Calculated properties

LAK on r2SCAN geometries gives R3m InGaZnO4 with 11.1% of the Ga atoms replaced by Lu (1.4×10²¹ cm⁻³) (Ga and Zn ordered into separate layers, periodic impurities in the neutral charge state, lattice vectors from r2SCAN before doping, SOC off) (remark: not checked against measurements) a CB group velocity divided by that of the pristine host, corrected for supercell folding and taken at the level one electron per impurity atom would reach of 1, a spectral weight of the unfolded conduction band at the level corresponding to one electron per dopant of 97 %, a lutetium admixture in the conduction band at the level reached if each dopant gave one electron of 1.1 % and a projected weight of the undoped conduction band on the atom to be replaced, at the level one electron per dopant would reach of 1.9 %. DFT-PBEsol gives the band of the Si-O stretch of OH bonded to Si (mixed with the bend of OH bonded to Si; motion of the slab's own bonds; 5 modes per cell) at the reacting site before the step Y-O-H* + HfCl4 → Y-O-HfCl3* + HCl (earlier: YCp3 binds at O-H and loses Cp as CpH, then H2O replaces the grafted group's Cp with OH, releasing CpH (twice)) on α-cristobalite SiO2(101) with 4.9 single silanols per nm² (1.6 nm² cell) (remark: such values missed their lab check in r2SCAN+rVV10; one OH had gained or lost an atom beforehand, which the equation doesn't show) a harmonic freq. (intensity-weighted avg.) of 936 cm⁻¹. r2SCAN ΔSCF on r2SCAN+rVV10 geometries predicts that a surface Hf atom (bonded to 3 O, 4 F and H; 2.2 Å below the adsorbate-free surface's top heavy atom) beside intact adsorbed ZnEt2 on fluorinated monoclinic HfO2(-111), with 18.3 F per nm² (coverage 0.76 per nm²) (remark: its lab check passed, but had no case like this; the surface is metastable, as it has a lower form; a bond of the surface opens; less sure for a transition metal in a compound) has an initial-state contribution to the Hf 4f7/2 core-level shift relative to the substrate peak of 0.70 eV. r2SCAN+rVV10 predicts that fluorinated anatase TiO2(001) with 4.7 terminal F per nm², after replacement of 1.6 O per nm² by 2 F each (1.28 nm^2 surface supercell) (remark: a rebuilt layer, which a real surface needn't reach) has a vacuum level shift relative to the unmodified surface, referenced to the electrostatic potential deep in the slab of 0.06 eV. ωB97M-V/SMD//B3LYP-D4 predicts that solution-phase SiH(SiH3)(OH)-H (in H2O) (reactant state, dash marks the bond to be attacked) has a Si-H Wiberg bond order (bond to the leaving group) of 0.91, an intrinsic atomic orbital (IAO) charge on the Si center of 0.87 e, an IAO partial charge of the leaving hydrogen atom of -0.18 e, an E_HOMO of -10.130 eV and a lowest virtual orbital energy ε_L (possibly a diffuse state) of 0.879 eV. DD-r2SCAN gives substitutional P on the N site adjacent to a N monovacancy (P_N–V_N) in wurtzite gallium(III) nitride (total magnetic moment 0 μB for q = +1 and 1 μB for q = 0, metastable configuration at q = +1) (remark: such barriers missed their lab check, and real ones can be far lower) a Marcus barrier for electron capture in charge state +1 of 0.00 eV, a hole capture barrier E_b (classical, CCD, initial charge state q = 0) of 1.83 eV and a Marcus barrier height for hole trapping at the defect with charge 0 of 1.40 eV. r2SCAN+rVV10//rev-vdW-DF2 gives the bond-breaking step N2O* → N2* + oxygen adatom on rhodium (111) with a preadsorbed CO density of 9.9 nm⁻² (cell cross-section 1.01 nm^2) (remark: not checked against measurements; the slab's lower magnetic state isn't used) a reaction energy with each species adsorbed separately of -2.01 eV. r2SCAN-D4//ωB97X-D3(BJ) predicts that gaseous Mo(EtCp)2 (name: bis(ethylcyclopentadienyl)molybdenum) has an adiabatic EA of 0.53 eV. HSE06 ΔSCF on r2SCAN geometries predicts that a Ga atom (with a share of the trapped electrons; neighbours O at 1.88, 1.88 and 1.93 Å; nearest metal Ga at 2.56 Å; 1.51 Å from the defect) at an O vacancy (charge 0; the missing O was bonded to 2 In and 2 Ga; nearest metals Ga at 1.5 Å, Ga at 1.7 Å, In at 2.5 Å, In at 2.7 Å and In at 3.6 Å) in a-In-Ga-O (cation ratio In:Ga = 3:1) (remark: not checked against measurements; a learned potential made the glass) has an E_B(Ga 2p) − ⟨E_B(Ga 2p, defect-free film)⟩ of -0.14 eV. DFT-HSE06 gives Ga on P's site in zinc-blende InP (F-43m) (charge -1, spin 1/2, about C1 symmetry, nucleus: P with 4 In at 2.56 to 2.57 Å, 4.24 Å from the atom with the most spin) (remark: the isotropic part lacks core polarization) a weakest principal phosphorus-31 hyperfine coupling of 43.1 MHz, a ³¹P A-tensor principal component of second-largest magnitude of 45.1 MHz and a largest-magnitude eigenvalue of A(³¹P) of 101 MHz. ωB97X-D3(BJ) predicts that the gas-phase ligand exchange NbH3Cp2 + Zn(C2H5)2 → NbH2(C2H5)Cp2 + ZnH(C2H5) has a reacting Nb-H bond length in reactant 1 of 1.74 angstrom, a Nb-H Mayer BO (reacting bond, reactant 1) of 0.85, a Nb Hirshfeld charge (first reactant) of 0.41 e, a r(Zn-C) for the reacting bond of reactant 2 of 1.96 angstrom, a Mayer bond order of the reacting Zn-C bond in the second reactant of 0.97 and a Hirshfeld atomic charge q(Zn) in the second reactant of 0.48 e. a mean-field microkinetic model on optB88-vdW//rev-vdW-DF2 (worse than guessing on published processes) predicts that thermal ALD of Co on Co(0001) with an Co(tmeda)Cl2 half-cycle followed by a CH3OH half-cycle (doses: 10 Pa for 2 s then 100 Pa for 10 s, with 5 s purges, tmeda: tetramethylethylenediamine) (remark: this model missed its lab check; the model has no sink for the precursor's carbon, so any that stays limits growth; no growth of Co, with solid C favoured; that may be false, as this functional puts deposition too far uphill) has a net per-cycle Co growth at 100 °C of 0.00 atoms/nm² and a net per-cycle Co growth at 200 °C of 0.00 atoms/nm². rev-vdW-DF2//r2SCAN+rVV10 predicts that the removal of one surface atom as WCl5(g) on W(110), with half a layer of O in threefold hollows (2×1), after adsorbing 10.6 Cl per nm² (1.13 nm² cell) (remark: not checked against measurements; a rebuilt layer, which a real surface needn't reach; an upper bound) has an E_rem, lowest value among the sites found, any ligands sourced from the surface of 0.14 eV. r2SCAN+rVV10 + harmonic transition-state theory on rescaled rev-vdW-DF2 geometries and vibrations predicts that inward hopping of O atoms at the NiAl(110) surface with Al/Ni termination (most weakly bound O adatom at a coverage of 5.7 atoms/nm² (4 per cell), the rest remaining adsorbed, from its most stable surface site to its most stable subsurface site within 2.15 Å of the surface) (remark: not checked against measurements; metastable, as a structure with another adatom moved lies lower; the saddle leads to a state with another adatom moved) has a log₁₀(k/s⁻¹) at 200 °C of -7.7, a log₁₀(k/s⁻¹) at 300 °C of -4.1 and a log₁₀(k/s⁻¹) at 400 °C of -1.6. DFT-HSE06 predicts that near-interface In_Hf in an a-HfO2/a-In3GaZn2O8 stack (1.2 Å deep in the a-HfO2 layer measured from interface 2, bonded to 6 O) (remark: one site in one model) has a total spin magnetic moment (q = -1) of 0.00 μB, a shortest bond distance from the In atom, to a neighbouring O, charge state -1 of 2.104 angstrom and an IAO charge of the In atom, charge state -1 of 1.14 e. DFT-HSE06 gives S on Si's site next to S on Si's site in diamond cubic Si (Fd-3m) (in its lowest form at each charge) an ε(+2/+1) − E_VBM at ΔV/V = -1.5% (hydrostatic) of 0.769 eV, an ε(+2/+1) − E_VBM at ΔV/V = +1.5% (hydrostatic) of 0.797 eV, a charge transition level ε(+2/+1) relative to the VBM at -2% biaxial strain in the (001) plane, most favorable defect orientation of 0.617 eV, a charge transition level ε(+2/+1) relative to the VBM at +2% biaxial strain in the (001) plane, most favorable defect orientation of 0.580 eV, a defect level E(+2/+1) − E_v in the most stable orientation, uniaxially stressed along [110] to -1% strain of 0.714 eV and a defect level E(+2/+1) − E_v in the most stable orientation, uniaxially stressed along [110] to +1% strain of 0.771 eV. ωB97M-V//ωB97X-D3(BJ) predicts that the gas-phase dissociation TiPh(OMe)3⁺ → Ti(OMe)3⁺ + Ph (remark: not checked against measurements) has a D(0 K) of 1.60 eV. DD-RSH-CAM predicts that As on Mo's site in 3R-MoS2 (R3m) (remark: a charge may not be stable; this method missed its lab check) has a (1-/2-) charge transition level below the CBM of 0.01 eV. r2SCAN+rVV10 predicts that cation-codoped polar orthorhombic HfO2 containing Al (6.25% of cation sites) and Ta (6.25% of cation sites) (film orientation (001), biaxial strain 0%, one Hf28Al2Ta2O64 SQS, switching path: uniform, polar ↔ spacer layer swap) has a cell volume per cation at the saddle point of 33.06 Å^3 and a calculated band gap (at the transition state) of 4.30 eV. DFT-r2SCAN gives polar orthorhombic (Pca21) HfO2 with Ti on 6.25% of the cation sites ((111) film at -2% biaxial strain, one quasi-random Hf30Ti2O64 cell, lowest unconstrained path found for polarization reversal in 32 formula units) (remark: not checked against measurements) a ferroelectric switching barrier of 28.6 meV per formula unit. transition-state theory on r2SCAN+rVV10 gives the etch step Cl2(g) → Cl (on a further Ge) + Cl (on a further Si), with the surface's Ge-Si parted (the first reaction of Cl2 near the Si-Ge dimer bond of (*GeH)(*Si)2SiH) on Si0.5Ge0.5(100)-(2×1):H (one H per dimer atom) (at a site with one Si that starts bonded to H at 1.49, Si at 2.35, Si at 2.36 and Ge at 2.46 Å, 1.22 nm² cell) (remark: this method missed its lab check on barriers; a lower path may exist; another bond may react more easily; one random arrangement of the alloy) a log10 of the reaction rate per free site in s⁻¹ from the gas phase at 1 Torr and 25 °C of 0.7, a log10 of the reaction rate per free site in s⁻¹ from the gas phase at 1 Torr and 250 °C of 1.4, a log10 of the reaction rate per free site in s⁻¹ from the gas phase at 1 Torr and 600 °C of 1.9, a log₁₀ of the surface reaction rate constant k (s⁻¹) from the adsorbed state at 25 °C of 6.7, a log₁₀ of the surface reaction rate constant k (s⁻¹) from the adsorbed state at 250 °C of 8.8 and a log₁₀ of the surface reaction rate constant k (s⁻¹) from the adsorbed state at 600 °C of 10.0. r2SCAN + Kubo-Greenwood on PBEsol geometries predicts that Sn randomly substituted for Al in tetragonal copper dialuminide (I4/mcm) (Al-site fraction 37%, overall site fraction 24.8/100, no phonons, direction-averaged) has an electrical resistivity in the T → 0 limit of 10.7 uOhm cm and a ratio of residual resistivity ρ_0 to defect content of 0.43 μΩ cm per % of sites. LAK on r2SCAN geometries predicts that an O atom (bonded to 1 In and 3 Zn; 3.76 Å from the defect) at an O vacancy (charge 0; the missing O was bonded to 2 In and 2 Zn; nearest metals In at 1.7 Å, Zn at 1.7 Å, In at 2.4 Å, Zn at 2.7 Å and Zn at 3.1 Å) in amorphous In-Ga-Zn oxide (In:Ga:Zn = 5:1:6) (remark: such values missed their lab check; a learned potential made the glass) has a ¹⁷O quadrupole coupling constant (C_Q) of -1.34 MHz. ωB97M-V/SMD//B3LYP-D4 gives the reaction of HF with Ge(OH)F2–SiH3 (model compound for SiGe) that cleaves the Ge–Si linkage in aqueous solution (3 extra explicit H2O, [etchant] = 1 M, associative pathway) (remark: this method missed its lab check; in ωB97M-V/SMD it lies below a neighboring minimum, so is no barrier from that side) a ΔG at 25 °C from the separated reactants to the first transition state (Ge–F bond formation with hydrogen transfer) of 22.0 kJ/mol. ωB97M-V/SMD//B3LYP-D4 predicts that Ge–Si bond oxidation in GeH2(SiH3)-SiH3 (SiGe model cluster) by aqueous HO2⁻ (with 4 extra water molecules treated explicitly, 1 mol L⁻¹ etchant, oxidation via a multistep mechanism) (remark: this method missed its lab check; ωB97M-V's barriers for Ge and SiGe are far above those from measured etch rates) has a Gibbs free energy barrier at 25 °C (largest rise from the reactants or any preceding minimum) of 44.9 kJ/mol, a log10 of the per-bond transition state theory rate in s⁻¹ at 25 °C in 1 M etchant of 4.9 and a log k_2 (Eyring, per bond, k_2 in M⁻¹ s⁻¹, 25 °C, infinite dilution) of 4.9. r2SCAN on HSE06 geometries predicts that substitutional La on the Zr site (La_Zr) in tetragonal zirconium orthosilicate (I4_1/amd) (charge 0, spin 1/2, about C1 symmetry, nucleus: La with 8 O at 2.32 to 2.48 Å, part of the defect, 4.87 Å from the atom with the most spin) (remark: the defect's images may have set the spin's place) has an atomic spin population (Voronoi partitioning) of 0.005 electrons. r2SCAN on HSE06 geometries predicts that substitutional C on the Si site adjacent to substitutional Ti on the Si site (C_Si–Ti_Si) in beta-silicon nitride (charge +1, spin 1/2, about C1 symmetry, nucleus: Si with 4 N at 1.72 to 1.73 Å, 1.72 Å from the atom with the most spin, the lower in isotropic coupling's size of 2 such) (remark: the isotropic part lacks core polarization) has a ²⁹Si Fermi contact term of 30.8 MHz and a ²⁹Si anisotropic hyperfine parameter b (with A∥ = a + 2b) of 0.69 MHz. DFT-r2SCAN gives NaCl (Fm-3m) (in shear on (111) along [11-2], other stresses relaxed) a strain along the plane normal under 21% shear of 4.5 % and a strain along the plane normal under 24.5% shear of 5.8 %. HSE06 ΔSCF on r2SCAN+rVV10 geometries predicts that a surface O atom (bonded to 2 La, and to Hf of the adsorbate; 0.2 Å below the adsorbate-free surface's top heavy atom) beside the adsorbed product of the step O-H* + Hf(NEtMe)4 → O-Hf(NEtMe)3* + HNEtMe on hydroxylated hexagonal La2O3(0001) (10.0 OH/nm²) (coverage 0.83 × 10¹⁴ cm⁻²) (remark: its lab check passed, but had no case like this; one of several forms of this termination; the surface is metastable, as it has a lower form; the product may have lower forms; a little less sure, as it converged slowly) has an O 1s core ionization energy (relative to the vacuum level of the surface with no adsorbate, calibrated using one experimental peak) of 532.66 eV. ωB97M-V/C-PCM//B3LYP-D4 predicts that attack by two HF(aq) on the SiN_x model cluster Si(NH2)2(OH)-N(SiH3)2 with rupture of the Si–N bond (3 extra explicit H2O, [preassociated etchant] = 1 M, associative mechanism) (remark: this method missed its lab check; probably overstates the barrier, as another protonated group would leave first; ωB97M-V's Si-N barriers are far below those from measured etch rates) has a Gibbs free energy barrier at 25 °C (largest rise from the reactants or any preceding minimum) of 73.2 kJ/mol and a log10 of the reaction rate per bond in 1/s from the Eyring equation at 25 °C with the preassociated etchant complex at 1 M of 0.0. RPBE//rev-vdW-DF2 predicts that the reaction 7/2 [Al(N(CH3)2)3]2(g) + [NiCl2]2(g) → Ni2Al3(s) + 4 Al(N(CH3)2)2Cl(g) + 13 CH3NCH2(g) + 13/2 H2(g) (remark: this method missed its lab check, putting depositions too far uphill) has a ΔE_el for the reaction of 9.47 eV, a thermodynamic driving force as ΔG of reaction at 200 °C, each gas at 1 bar of -7.38 eV, a thermodynamic driving force as ΔG of reaction at 300 °C, each gas at 1 bar of -10.37 eV and a thermodynamic driving force as ΔG of reaction at 400 °C, each gas at 1 bar of -13.37 eV. rev-vdW-DF2//r2SCAN+rVV10 gives the removal of one surface atom as CoCl3(g) on CoSi2(111) with an Si-Co-Si surface trilayer, originally bare, with an adsorbed Cl density of 12.8 atoms nm⁻² (1.10 nm^2 surface supercell) (remark: not checked against measurements; a rebuilt layer, which a real surface needn't reach; an upper bound) an E_rem, lowest value among the sites found, any ligands sourced from the surface of 5.33 eV.